Simulation summary

Crystal  Symmetry  System  Theory  Result  expt.
wurtzite AlAs  P63mc  on the lattice of GaAs  HSE06+D3(BJ)  calculated band gap 2.4 eV  unstrained AlAs (F-43m): band gap 2.16 eV (298 K)
tetragonal MnSe (manganese monoselenide)  P4/nmm  fixed FeSe cell  DFT (LDA)  net spin moment 0.6 μB/atom  -